DFT results

A surface Co atom (bonded to 9 Co, and to C and O of the adsorbate; 0.1 Å above the adsorbate-free surface's top heavy atom) beside the adsorbed product of the step OMe* → H2C=O* + H* (earlier: OMe is adsorbed alone) on bare Co(0001) (coverage 1.19 per nm²) was studied in RPBE ΔSCF on r2SCAN+rVV10 geometries (remark: the product may have lower forms; about the mean of a spin-split line), where its Co 2p3/2 binding energy shift relative to the substrate peak equals -0.01 eV.